When gold rhenium oxide (AuReO4) [P3121] (element: O) is calculated with r2SCAN, with a core hole, the site-averaged oxygen 1s XPS binding energy calculated with a core hole is 529.61 eV and the largest O 1s core-level shift between any two sites is 0.75 eV.